{"formula": "KCl(100)/GeSb₂Te₄(0001) interface", "xc": "r²SCAN+rVV10 with HSE06 band edges", "VBO (film relative to the substrate) [eV]": -2.75}